DFT results

1. amorphous SiO$_2$ surface bearing 4.1 OH groups per nm², SiH4 adsorbed, supercell area of 1.45 nm²: transition-state theory on optB88-vdW//r²SCAN+rVV10 (remark: not checked against measurements; one patch of a glass that a learned potential made; the slab has a lower form) E$_a$(molecular desorption, 250 °C) in the Arrhenius rate law 0.32 eV, base-10 logarithm of the rate constant for desorption of the intact molecule in s⁻¹ at 150 °C 10.2, base-10 logarithm of the rate constant for desorption of the intact molecule in s⁻¹ at 250 °C 11.0, base-10 logarithm of the rate constant for desorption of the intact molecule in s⁻¹ at 350 °C 11.5, base-10 logarithm of the rate constant for desorption of the intact molecule in s⁻¹ at 450 °C 11.8